Simulation summary

Formula & Case & Theory & Remark & Result \\
\hline
reaction iPr-dad* → CH3CH(CH3)NCHCHNC(CH3)CH3* + H* on Ni(111) & iPr-dad: 1,4-diisopropyl-1,4-diazabutadiene & r2SCAN+rVV10//rev-vdW-DF2 & the same calculation in rev-vdW-DF2 missed its lab check & activation energy from the adsorbed reactant 0.80 eV; transition-state level on the energy profile, with the gas-phase reactant as zero -2.40 eV \\
the reaction Si3H8* → SiH3SiH2* + SiH3* on Si-terminated MnP-type RhSi(011) (axes b < a < c) precovered with 4.4 PF3 per nm² & 1.58 nm² cell & RPBE//rev-vdW-DF2 & it may split as it lands; only an estimate, as no saddle converged; the reactant is unbound in this method, so this means little & activation energy from the adsorbed reactant 1.44 eV \\
elementary step HCOOH* → HCOO* + H* on CO-covered Ir(111) with 7.8 preadsorbed CO per nm² & supercell area of 1.03 nm² & r2SCAN+rVV10//rev-vdW-DF2 & the same calculation in rev-vdW-DF2 missed its lab check on clean surfaces' barriers; the layer rearranges into a higher form than its reference, and a lower one may exist & activation energy from the adsorbed reactant 0.48 eV; transition-state energy relative to the separately adsorbed products 1.16 eV; transition-state energy relative to that on the clean surface, both referenced to the gas phase 0.24 eV \\
reaction Rh(acac)(CO)2* → Rh(acac)(CO)* + CO* on Rh(111) precovered with 5.1 C2H5 per nm² & 1.57 nm² cell, acac: acetylacetonate & rev-vdW-DF2 & this method missed its lab check on clean surfaces' barriers & activation energy from the adsorbed reactant 0.28 eV; transition-state level on the energy profile, with the gas-phase reactant as zero -1.37 eV; transition-state energy relative to that on the clean surface, both referenced to the gas phase 1.66 eV \\
CH3NHCH(a) → CH3NHC(a) + H(a) on CoSi2(110)-Co/Si & - & RPBE//rev-vdW-DF2 & - & activation energy from the adsorbed reactant 0.87 eV \\
the reaction AlH(CH3)2* → AlH(CH3)* + CH3* on Al/Cu-terminated θ-CuAl2(101) & - & RPBE//rev-vdW-DF2 & it probably has a faster way to split & activation energy from the adsorbed reactant 0.36 eV; transition-state level on the energy profile, with the gas-phase reactant as zero -0.40 eV \\
Al(CH3CH(CH2)CH3)3F* → Al(CH3CH(CH2)CH3)2F* + CH3CH(CH2)CH3* on the Al-terminated D0₂₃ ZrAl3(110) surface & - & r2SCAN+rVV10//rev-vdW-DF2 & the same calculation in rev-vdW-DF2 missed its lab check & activation energy from the adsorbed reactant 0.73 eV \\
Al(CH3)2Cl2* → Al(CH3)Cl2* + CH3* on Al/Ru-terminated RuAl(110) & - & rev-vdW-DF2 & this method missed its lab check; a bond is so stretched that an adsorbate may be little more than its pieces; further bonds break past the saddle & activation energy from the adsorbed reactant 0.06 eV \\
reaction [CH3][N]1[Si]2[N]([CH3])[C]12[CH3]* → cyclo[C(CH3)N(CH3)SiN(CH3)]* on Co(0001) & - & optB88-vdW//rev-vdW-DF2 & the same calculation in rev-vdW-DF2 missed its lab check; an earlier saddle may be higher; further bonds break past the saddle & activation energy from the adsorbed reactant 0.70 eV \\
reaction Mo((CH3)3CN)2(N(CH3)2)2* → Mo((CH3)3CN)(N(CH3)2)2* + (CH3)3CN* on Mo(321) precovered with 3.0 N(CH3)2 per nm² & supercell area of 1.67 nm² & RPBE//rev-vdW-DF2 & the program warned about an electronic state; an adsorbed state may be short-lived; the saddle has no imaginary mode on a rigid slab; the reactant is unbound in this method, so this means little & activation energy from the adsorbed reactant 7.38 eV \\
the reaction HCOOH* → HCOO* + H* on Ru(0001) precovered with 2.9 tmm per nm² & 1.02 nm² cell, tmm: trimethylenemethane & RPBE//rev-vdW-DF2 & the barrier may be too high, as the path starts above the reactants' lowest state; the reactant is unbound in this method, so this means little & activation energy from the adsorbed reactant 0.20 eV \\
decomposition of surface-bound Pt(CH3)2(CO)2 to surface-bound Pt(CH2)(CH3)(CO)2 and H on Si-terminated PtSi(011) (b < a < c) bearing an Cl precoverage of 5.7 per nm² & supercell area of 1.58 nm² & rev-vdW-DF2 & this method missed its lab check on clean surfaces' barriers; the surface itself rearranges & activation energy from the adsorbed reactant 1.65 eV; transition-state level on the energy profile, with the gas-phase reactant as zero 1.27 eV \\
the reaction SiH2I2* → SiH2I* + I* on Ru/Si-terminated CsCl-type RuSi(110) precovered with 14.4 Si per nm² & 0.97 nm² cell & r2SCAN+rVV10//rev-vdW-DF2 & the same calculation in rev-vdW-DF2 missed its lab check on clean surfaces' barriers & activation energy from the adsorbed reactant 0.74 eV; transition-state level on the energy profile, with the gas-phase reactant as zero 0.20 eV \\
reaction HfCpCl2* → HfCl2* + (Cp)* on Si-terminated HfSi(210) (axes b < c < a) & - & r2SCAN+rVV10//rev-vdW-DF2 & the same calculation in rev-vdW-DF2 missed its lab check; DFT didn't follow the whole path & activation energy from the adsorbed reactant 1.61 eV \\
the reaction SiCl4* → SiCl3* + Cl* on Ni/Si-terminated NiSi(111) precovered with 1.3 iPr-amd per nm² & 1.54 nm² cell, iPr-amd: N,N'-diisopropylacetamidinate & r2SCAN+rVV10//rev-vdW-DF2 & the same calculation in rev-vdW-DF2 missed its lab check on clean surfaces' barriers; DFT didn't follow the whole path & activation energy from the adsorbed reactant 0.50 eV; transition-state level on the energy profile, with the gas-phase reactant as zero 0.03 eV \\
cleavage of SiH2Cl2* into SiHCl2* + H* on a δ-Ni2Si(100) slab (cell axes b < a < c) terminated by Ni and pre-covered by 5.7 Cl per nm² & supercell area of 1.05 nm² & RPBE//rev-vdW-DF2 & the layer rearranges into a higher form than its reference, and a lower one may exist & activation energy from the adsorbed reactant 0.35 eV; transition-state energy relative to the separately adsorbed products 0.44 eV \\
the reaction Al(CH3CH(CH2)CH3)3* → Al(CH3CH(CH2)CH3)2* + CH3CH(CH2)CH3* on Al/Ni-terminated NiAl(110) precovered with 1.8 acac per nm² & 1.64 nm² cell, acac: acetylacetonate & RPBE//rev-vdW-DF2 & the reactant is unbound in this method, so this means little & activation energy from the adsorbed reactant 0.16 eV \\
reaction HfHCp(NH)Cl* → HfHCp(NH)* + Cl* on Hf/N-terminated HfN(100) & - & r2SCAN+rVV10//rev-vdW-DF2 & the same calculation in rev-vdW-DF2 missed its lab check & activation energy from the adsorbed reactant 0.26 eV \\
the reaction Nb(CH3)* → Nb* + CH3* on Si-terminated NbSi2(10-12) precovered with 9.8 Si per nm² & 1.53 nm² cell & r2SCAN+rVV10//rev-vdW-DF2 & the same calculation in rev-vdW-DF2 missed its lab check on clean surfaces' barriers; the surface itself rearranges & activation energy from the adsorbed reactant 0.58 eV; transition-state energy relative to the separately adsorbed products 1.51 eV \\
MoSi2(10-11) surface reaction SiF2I2* → SiF2I* + I* (hexagonal crystal structure, Si-terminated slab) & - & rev-vdW-DF2 & this method missed its lab check & activation energy from the adsorbed reactant 0.37 eV; transition-state level on the energy profile, with the gas-phase reactant as zero -0.18 eV \\
Al(CH3)3(a) → Al(CH3)2(a) + CH3(a) at the Al-terminated Ni2Al3(10-11) surface & - & r2SCAN+rVV10//rev-vdW-DF2 & the same calculation in rev-vdW-DF2 missed its lab check; the saddle has no imaginary mode on a rigid slab & activation energy from the adsorbed reactant 0.02 eV; transition-state level on the energy profile, with the gas-phase reactant as zero -1.29 eV \\
reaction Co(iPr-dad)2* → Co(CH3CH(CH3)NCHCNCH(CH3)CH3)(iPr-dad)* + H* on Co/Si-terminated CoSi(100) precovered with 2.6 CH3 per nm² & 1.56 nm² cell, iPr-dad: 1,4-diisopropyl-1,4-diazabutadiene & rev-vdW-DF2 & this method missed its lab check on clean surfaces' barriers; the program warned about an electronic state & activation energy from the adsorbed reactant 0.70 eV \\
MoBr2* → MoBr* + Br* on the Si-terminated Mo5Si3(110) surface & - & RPBE//rev-vdW-DF2 & - & activation energy from the adsorbed reactant 1.13 eV \\
CH3CH(CH)O* → CH3CHCH* + O* on the Si/Ti-terminated C54-TiSi2(131) surface (lattice parameters a < b < c) & - & optB88-vdW//rev-vdW-DF2 & the same calculation in rev-vdW-DF2 missed its lab check & activation energy from the adsorbed reactant 0.64 eV \\